Simulation summary

ordered ZnS<sub>0.6</sub>Se<sub>0.4</sub> (space group #8), neutral V<sub>S</sub> (site 3 of 3), 30-atom simulation cell by HSE06@PBE -> theoretical maximum gap around the Fermi energy 2.166 eV, theoretical electronic gap between occupied and empty levels 2.166 eV
Al<sub>3</sub>P<sub>2</sub>As (space group #44), Sn<sub>Al</sub> (next to 2 As and 2 P), substitution level 1/15 by PBEsol -> theoretical maximum gap around the Fermi energy 1.294 eV, theoretical electronic gap between occupied and empty levels 0.000 eV
Si6ON7 (space group P1), far pair by HSE06@PBE -> theoretical maximum gap around the Fermi energy 4.280 eV, theoretical electronic gap between occupied and empty levels 4.280 eV
MgPbZr<sub>2</sub>S<sub>6</sub> (space group #6) by PBEsol -> theoretical maximum gap around the Fermi energy 1.379 eV, theoretical electronic gap between occupied and empty levels 1.379 eV